DFT (r2SCAN) run on rhombohedral BBa2Pt6Si [R-3m, rhombohedral] (remark: metallic, and in good metals electrons carry most of the heat) finished: Pugh's ratio B/G = 6.03, longitudinal wave velocity = 3.46 km s⁻¹, transverse wave speed cT = 1.27 km s⁻¹, Debye velocity = 1.45 km s⁻¹, Debye temperature (ΘD) = 161 K, theoretical minimum κL = 0.47 W/(m·K)